Computed values

According to r²SCAN, Sr$_{2}$Ba$_{2}$As$_{2}$O [#139] has a lowest optical phonon frequency at Γ (imaginary shown as negative) of 60.66 cm⁻¹.
At the r²SCAN level, Ca4AsSeSCl [I-4m2] shows a lowest optical phonon frequency at Γ (imaginary shown as negative) of 94.60 cm⁻¹, a direction-averaged optical dielectric constant of 5.253 and a direction-averaged n(0) of 2.292.
At the r²SCAN level, double perovskite NbAlSr$_{2}$O$_{6}$ (+0.5% biaxial strain in the (110) plane) shows a lowest optical phonon frequency at Γ (imaginary shown as negative) of 39.24 cm⁻¹, a direction-averaged optical dielectric constant of 4.237 and a direction-averaged n(0) of 2.058.
At the GGA-PBEsol level, GaNbO4 [C2/m] shows a lowest optical phonon frequency at Γ (imaginary shown as negative) of 106.7 cm⁻¹.
At the HISS level, AlB2-type ZrB$_{2}$ [#191] (+3% shear strain between [0001] and [1-100]) shows a lowest optical phonon frequency at Γ (imaginary shown as negative) of 457.1 cm⁻¹.
At the PET-MAD-S 1.6 (machine-learned potential) level, SnCu$_{4}$Ag [#216] shows a lowest optical phonon frequency at Γ (imaginary shown as negative) of 64.54 cm⁻¹.
According to GGA-PBEsol, beta-Si$_{3}$N$_{4}$ (+1.12% shear strain between [0001] and [11-20]) has a lowest optical phonon frequency at Γ (imaginary shown as negative) of 173.9 cm⁻¹.
According to PET-MAD-S 1.6 (machine-learned potential), NbTiMo4 [P3m1] has a lowest optical phonon frequency at Γ (imaginary shown as negative) of 162.7 cm⁻¹.